ZnCoO2 (#31)
functional: r²SCAN+U
ΔE_f: -1.5 eV atom⁻¹

Y2MgCo5Ni4 (#160)
functional: DFT-PBEsol
ΔE_f: -0.2 eV atom⁻¹

YCrMoN4 (#8)
functional: DFT-r2SCAN
ΔE_f: -0.9 eV atom⁻¹

BeAl2C2 (P-3m1)
functional: DFT-r2SCAN
ΔE_f: 0.2 eV atom⁻¹

YNiRuIrPdZn (#8)
functional: DFT-r2SCAN
ΔE_f: -0.5 eV atom⁻¹

AuScGeO5 (P-1)
functional: DFT-r2SCAN
ΔE_f: -1.9 eV atom⁻¹

Cs2InSbCl6 (Fm-3m)
functional: DFT-r2SCAN
ΔE_f: -1.6 eV atom⁻¹

LaYNi2Te5 (#63)
functional: r²SCAN+rVV10
ΔE_f: -0.9 eV atom⁻¹

Mn3TeO6 (#146)
functional: r²SCAN+U
ΔE_f: -1.8 eV atom⁻¹

LuNbO3 (#61)
functional: DFT-r2SCAN
ΔE_f: -3.3 eV atom⁻¹

Lu2RuCd (#221)
functional: DFT-r2SCAN
ΔE_f: -0.4 eV atom⁻¹

SrMoSiO6 (#163)
functional: DFT-r2SCAN
ΔE_f: -2.7 eV atom⁻¹